Computed values

An Al_Si center in zircon (ZrSiO4) (q = +1, S = 1, approximate C2 symmetry) was studied in DD-PBE0 on HSE06 geometries (remark: a lower, rearranged state exists), where its net spin on all the Al atoms equals -0.01 electrons, its net spin on all the O atoms equals 2.05 electrons, its net spin on all the Si atoms equals -0.01 electrons and its net spin on all the Zr atoms equals -0.04 electrons.
Within ωB97M-V/SMD//B3LYP-D4, the aqueous cleavage of the Zr-N bond of Zr(OH)3-NHZr(OH)3 (a cluster model of the oxidised surface of a nitride of Zr) by OH⁻ (3 further explicit waters, etchant at 1 mol/L, hydrolysis) (remark: this method missed its lab check; the metal has fewer neighbors than in many solids, so may react far more easily than its film; the metal may hold too few waters; ωB97M-V's barriers on metals are below measured ones; forms with a further bridge, which can be much lower, were left out) is found to have a Gibbs energy barrier at 25 °C (largest rise from the reactants or any minimum reached first) of 57.8 kJ/mol and a log10 of the Eyring rate per bond in s⁻¹ (25 °C, 1 mol/L of etchant) of 2.7.
BAs (space group F-43m) (in biaxial tension in (110), equal strains in the plane, free along its normal) was studied in PBEsol, where its mean in-plane true stress (at 12% biaxial strain) equals 25.8 GPa, its mean in-plane true stress (at 14% biaxial strain) equals 27.0 GPa, its mean in-plane true stress (at 16% biaxial strain) equals 27.5 GPa, its mean in-plane true stress (at 18% biaxial strain) equals 27.5 GPa and its mean in-plane true stress (at 20% biaxial strain) equals 26.7 GPa.
Within r2SCAN+rVV10, a shorted capacitor of tetragonal (P4mm) BaTiO3 (001) between Pt(001) electrodes (17 cation planes thick, ending in TiO2, fcc Pt strained to fit the film, abrupt single-domain model, with Nb in place of all the outermost cations at its top interface, polarized toward the top interface, reached by spontaneous reversal from the opposite polarity, planes counted from the interface that the polarization points away from) (remark: not checked against measurements) is found to have a mean cation Bader charge in cation plane 1 of 2.18 e, a mean cation Bader charge in cation plane 2 of 1.57 e, a mean cation Bader charge in cation plane 3 of 2.28 e, a mean cation Bader charge in cation plane 4 of 1.56 e, a mean cation Bader charge in cation plane 5 of 2.28 e and a mean cation Bader charge in cation plane 6 of 1.56 e.
Y- and H-doped o-Hf0.5Zr0.5O2 (Pca2₁), Y on 6.25% of cation sites and H on 3.12% of anion sites (σ = 0, Hf15Zr15Y2O62H2 SQS (one configuration), monodomain, direction 1 = longest axis, direction 3 = +P defined from the fluorite structure) was studied in HSE06 (remark: not checked against measurements), where its elastic constant C11 equals 353 GPa, its elastic constant C22 equals 399 GPa, its elastic constant C33 equals 395 GPa, its elastic constant C23 equals 130 GPa, its elastic constant C13 equals 103 GPa and its elastic constant C12 equals 136 GPa.
Os diffusing interstitially in hafnium diboride (space group P6/mmm) was studied in r2SCAN (remark: not checked against measurements; may not be converged with the cell's size), where its solution energy at the highest saddle (against bulk Os) equals 13.88 eV.
Within r2SCAN+rVV10 with HSE06 band edges, a Mg_i center in ordered AlSb0.75As0.25 (space group P-43m) (ordered alloy, at the chemical-potential limit that minimizes the defect formation energy, μ_Mg = -0.5 eV referenced to the element) (remark: a lower state may be missing; the guest may have taken a host atom's site; not checked against measurements) is found to have a formation energy with Fermi level at valence band top (charge 0) of 1.62 eV.
A surface O atom (bonded to H and 2 Al, and to Al of the adsorbate; donating 2 H bonds to O; 0.1 Å above the adsorbate-free surface's top heavy atom) beside intact adsorbed Al(OMe)3 on hydroxylated α-Al2O3(0001) surface with 15.3 bridging OH groups per nm² (θ = 0.73 nm⁻²) was studied in PBEsol ΔSCF on r2SCAN+rVV10 geometries (remark: its lab check passed, but had no case like this), where its core-level O 1s binding energy (from the vacuum level of the adsorbate-free surface, calibrated to one measured line) equals 536.76 eV and its core-level O 1s binding-energy shift (relative to the substrate's own line) equals 2.42 eV.
Cl on O's site in amorphous InGaZnO4 of low density (5.24 g/cm³) (mean over sites) was studied in HISS (remark: a learned potential made the glass; not checked against measurements; some of its traps are shallow in r2SCAN, and may ionise in a larger cell), where its transition level below conduction band (+1/-1) equals -0.29 eV.
A C atom (bonded to H, O and 2 C) of intact adsorbed AlMe2(OiPr) on p(2×2) asymmetric-dimer reconstruction of clean Ge(100) (θ = 0.78 nm⁻²) was studied in HSE06 ΔSCF on r2SCAN+rVV10 geometries (remark: not checked against measurements), where its core-level C 1s binding-energy shift (relative to C bonded to H, O and 2 C in gaseous AlMe2(OiPr)) equals -0.65 eV.
Within PBEsol on HSE06 geometries, Bi on Y's site in cubic Y2O3 (space group Ia-3) (charge +1, spin 1/2, on the Y site with 6 O at a mean 2.28 Å, about S6 symmetry, nucleus: Y with 6 O at 2.24 to 2.33 Å, 4.03 Å from the atom with the most spin, mean of 6 alike) (remark: this charge is never the stable one; the isotropic part lacks core polarization) is found to have an isotropic ⁸⁹Y hyperfine coupling a of -1.38 MHz and an axial ⁸⁹Y hyperfine coupling b (A∥ = a + 2b) of -0.36 MHz.
Within r2SCAN+rVV10, an isolated slab with 6 metal-atom layers built from bulk P42/nmc Hf0.5Zr0.5O2 in the (101) orientation (hkl for a, b, c = 3.6, 3.6, 5.2 Å, Hf and Zr on alternating planes, no adsorbates, 2 Dy_Hf and 1 V_O in each 45 Å² surface cell, dopants in cation layer 1) (remark: not checked against measurements; the doped film is only metastable) is found to have a mean change on doping in the bond vectors of cation layer 1 (counted from the face near the dopants) of 0.40 Å, a mean change on doping in the bond vectors of cation layer 2 (counted from the face near the dopants) of 0.42 Å, a mean change on doping in the bond vectors of cation layer 3 (counted from the face near the dopants) of 0.10 Å, a mean change on doping in the bond vectors of cation layer 4 (counted from the face near the dopants) of 0.03 Å, a mean change on doping in the bond vectors of cation layer 5 (counted from the face near the dopants) of 0.01 Å and a mean change on doping in the bond vectors of cation layer 6 (counted from the face near the dopants) of 0.02 Å.
Mo diffusion along the Σ5(310)[001] STGB in fcc Rh was studied in PBEsol (remark: the same calculation in r2SCAN missed its lab check), where its segregation energy from its most stable site in bulk Rh (negative if bound) equals -0.20 eV.
Within rev-vdW-DF2, an ordered monolayer of the alcohol C18H38O (R-OH → RO* + H*, R = octadecyl, H* on a surface anion) on uncoated rutile-phase GeO2(110) (grafting density 2.8 molecules/nm², 1 per simulation cell) (remark: sensitive to the slab's thickness) is found to have a number of gauche bonds in the tails of 0 per cell, a mean number of bonds to the surface of 1 per molecule and a bond length from the molecule's O to the surface's Ge of 1.86 Å.
V_O+H near the a-Al2O3/SnO(001) interface (z = 2.7 Å into SnO, with z = 0 at interface 1) was studied in HSE06+D3(BJ) (remark: one site in one model; the passivant doesn't stay bonded at the defect), where its net spin moment (charge state +2) equals 1 μB, its length of the H atom's shortest bond, to O (charge state +2) equals 0.968 Å, its intrinsic atomic orbital (IAO) charge of the H atom (charge state +2) equals 0.38 e and its largest Hirshfeld spin of one atom, on Sn (charge state +2) equals 0.32 μB.
Within PBEsol on HSE06 geometries, a Li_i-Sn_Hf pair in m-hafnium(IV) oxide (charge 0, spin 1/2, about C1 symmetry, nucleus: O with 3 Hf at 2.11 to 2.24 Å and 1 Sn at 2.20 Å, 2.2 Å from the atom with the most spin) (remark: this charge is never the stable one) is found to have an isotropic ¹⁷O hyperfine coupling a of -60.2 MHz, an axial ¹⁷O hyperfine coupling b (A∥ = a + 2b) of -7.19 MHz, a quadrupole coupling eQVzz/h of ¹⁷O of -1.86 MHz and a net spin on the atom (in its Voronoi cell) of 0.060 electrons.